r2SCAN ΔSCF on r2SCAN+rVV10 geometries predicts that a surface Ge atom (bonded to 3 Ge, and to B of the adsorbate; 0.4 Å below the adsorbate-free surface's top heavy atom) beside intact adsorbed BCl3 on adsorbate-free Ge(100) with buckled Ge-Ge dimers in a p(2×2) arrangement (surface coverage 0.78 nm⁻²) (remark: its lab check passed, but had no case like this; partly dissociated, with a bond stretched by over 18%; a 3p hole stands in for the 3d one; at best metastable, as a reacted form is lower) has a binding energy Eb of the germanium 3d5/2 level with respect to the vacuum level of the surface without adsorbates (calibrated to one measured line) of 33.70 eV, a ΔBE(Ge 3d5/2) vs. the substrate peak of -0.10 eV, a Ge 3d5/2 BE shift from the substrate line (initial-state part only) of -0.17 eV and a Ge 3d5/2 final-state shift vs. the substrate line of 0.07 eV.

r2SCAN ΔSCF on r2SCAN+rVV10 geometries predicts that a surface Ge atom (bonded to 2 H and 2 Si; 0.1 Å above the adsorbate-free surface's top heavy atom) beside intact adsorbed NH on Si0.5Ge0.5(100)-(2×1), with one H on each dimer atom (coverage 0.82 per nm²) (remark: one random arrangement of the alloy; a 3p hole stands in for the 3d one; at best metastable, as a reacted form is lower; a bond of the surface opens) has a binding energy Eb of the germanium 3d5/2 level with respect to the vacuum level of the surface without adsorbates (calibrated to one measured line) of 34.09 eV, a ΔBE(Ge 3d5/2) vs. the substrate peak of 0.45 eV, a Ge 3d5/2 BE shift from the substrate line (initial-state part only) of 0.00 eV and a Ge 3d5/2 final-state shift vs. the substrate line of 0.45 eV.